With r2SCAN, we obtain for Mg6Ir3Zn (space group C2/m) a nearest-neighbour Ir–Zn distance of 2.49 angstrom, a nearest-neighbour Ir–Ir distance of 2.51 angstrom and a nearest-neighbour Mg–Ir distance of 2.63 angstrom. Calculations on Ta2Mn3Si (space group P63/mmc, hexagonal) with r2SCAN yield a nearest-neighbour Mn–Mn distance of 2.39 angstrom, a nearest-neighbour Mn–Si distance of 2.43 angstrom and a nearest-neighbour Ta–Mn distance of 2.81 angstrom.